First-principles data

Crystal; System; Method; Remark; Result
M-phase (P21/c) HfO2 (011) film with 8 layers of metal ions and vacuum on both sides; at -1.5% biaxial strain, bare; PBEsol on r2SCAN+rVV10 geometries; not checked against measurements; "γ_surf (mean of both faces, relative to the equally strained crystal) 1.67 J m⁻²; energy relative to the unstrained bulk monoclinic (P21/c) phase 488.5 meV per cation; energy of the corresponding bulk at the same strain with respect to unstrained monoclinic (P21/c) bulk 18.3 meV per cation; absolute difference in E_vac between the top and bottom surfaces 0.00 eV"
M-phase (P21/c) ZrO2 (001) film with 6 layers of metal ions and vacuum on both sides; with 4 H2O taken up on each face per 27 Å² cell; PBEsol on r2SCAN+rVV10 geometries; the same calculation in r2SCAN+rVV10 missed its lab check; "γ_surf (mean of both faces, relative to the crystal and free H2O at 0 K) -1.06 J m⁻²; average adsorption energy E_ads per H2O molecule, referenced to the clean slab (negative if favourable) -1.092 eV"